Calculated properties

According to r2SCAN+rVV10, the Cr<sub>Au</sub> defect in delta-AuSn (substitution level 1/16) (remark: doubtful: it includes the strain energy of another functional's geometry) has a ΔE<sub>sub</sub> of 0.57 eV. According to rMS-RPBEl, Tl substituting for In in MnPd6In (P4/mmm) (1 in 4) (remark: doubtful: it includes the strain energy of another functional's geometry) has a ΔE<sub>sub</sub> of 1.04 eV. At the PET-OMat-S (machine-learned potential) level, the Rb<sub>Ba</sub> defect in BaCd<sub>2</sub> (#74) (substitution level 1/8) shows a ΔE<sub>sub</sub> of 0.92 eV. At the DFT-PBEsol level, the Sb<sub>Te</sub> defect (next to 4 Hg) in HgZnTe<sub>2</sub> (#156) (substitution level 1/16) shows a ΔE<sub>sub</sub> of 0.69 eV. At the TM level, Hf_Nb (site 2 of 4) in Nb4MoCN4 (#156) (substitution level 1/16) (remark: doubtful: it includes the strain energy of another functional's geometry) shows a ΔE<sub>sub</sub> of -0.34 eV. According to DFT (LDA), the As<sub>Te</sub> defect in Cd<sub>2</sub>HgSeTe<sub>2</sub> (#5) (substitution level 1/8) (remark: doubtful: it includes the strain energy of another functional's geometry) has a ΔE<sub>sub</sub> of 0.96 eV. At the DFT (LDA) level, the Br<sub>Cl</sub> defect (site 1 of 2) in Na<sub>2</sub>PbMnCl<sub>6</sub> (#146) (substitution level 1/24) (remark: doubtful: it includes the strain energy of another functional's geometry) shows a ΔE<sub>sub</sub> of 0.26 eV. According to r2SCAN+rVV10, a Re-on-Sn substitution in SnSb₂Te₄ (R-3m) (1 in 4) has a ΔE<sub>sub</sub> of 2.99 eV. At the DFT-HSE06 level, the Si<sub>N</sub> defect (site 2 of 2) in Y<sub>5</sub>ScN<sub>6</sub> (#12) (substitution level 1/24) shows a ΔE<sub>sub</sub> of 6.25 eV. According to MACE-MPA-0 (machine-learned potential), the La<sub>Nd</sub> defect in NdBi<sub>2</sub>O<sub>4</sub>I (#123) (substitution level 1/4) has a ΔE<sub>sub</sub> of -0.13 eV. According to DFT-PBEsol, the Li<sub>Cu</sub> defect (site 1 of 2) in RhCu<sub>3</sub> (#139) (substitution level 1/24) has a ΔE<sub>sub</sub> of -0.21 eV. At the DFT-PBEsol level, the As<sub>Si</sub> defect in TaSi<sub>2</sub> (#151) (substitution level 1/18) shows a ΔE<sub>sub</sub> of 0.62 eV. At the DFT-r2SCAN level, the Pd<sub>Co</sub> defect in TiCoNiZn (#216) (substitution level 1/8) (remark: doubtful) shows a ΔE<sub>sub</sub> of -2.09 eV. At the DFT-r2SCAN level, the C<sub>O</sub> defect in ZrTi<sub>2</sub>PdO (#140) (substitution level 1/6) shows a ΔE<sub>sub</sub> of 3.44 eV. At the DFT-HSE06 level, the Al<sub>Zn</sub> defect in Ti<sub>2</sub>ZnN MAX phase (substitution level 1/8) shows a ΔE<sub>sub</sub> of -0.70 eV. At the r2SCAN+SOC level, the Ga<sub>Zn</sub> defect in CdHg<sub>2</sub>ZnS<sub>4</sub> (#121) (substitution level 1/4) shows a ΔE<sub>sub</sub> of 0.81 eV. At the MACE-MPA-0 (machine-learned potential) level, the Ga<sub>Al</sub> defect in chalcopyrite LiAlTe<sub>2</sub> (substitution level 1/16) shows a ΔE<sub>sub</sub> of 0.37 eV. According to DFT-PBEsol, the Te<sub>Br</sub> defect in Tl<sub>2</sub>PdCl<sub>3</sub>Br (#38) (substitution level 1/4) has a ΔE<sub>sub</sub> of 1.87 eV. At the PET-OMat-S (machine-learned potential) level, a K-on-Rb substitution in RbCaH₂F (P4/mmm) (1 in 6) shows a ΔE<sub>sub</sub> of 0.05 eV. At the r2SCAN+rVV10 level, the As<sub>S</sub> defect (site 1 of 3) in HfSnS<sub>3</sub>Se (#2) (substitution level 1/12) shows a ΔE<sub>sub</sub> of 2.22 eV. According to DFT-PBEsol, the Sn<sub>Zr</sub> defect in Zr<sub>2</sub>S (#194) (substitution level 1/16) has a ΔE<sub>sub</sub> of 0.75 eV. According to DFT-r2SCAN, the Ge<sub>Sb</sub> defect (site 2 of 4) in In<sub>4</sub>AlAsSb<sub>4</sub> (#44) (substitution level 1/12) has a ΔE<sub>sub</sub> of 0.96 eV. At the DFT-PBEsol level, substitutional vanadium on the Cr site in CrPd<sub>3</sub>Au<sub>2</sub> (#10) (substitution level 1/4) shows a ΔE<sub>sub</sub> of -0.77 eV. According to r2SCAN+rVV10, Ga substituting for Cd (site 1 of 2) in CdZnS2 (Cm) (1 in 8) has a ΔE<sub>sub</sub> of 1.33 eV.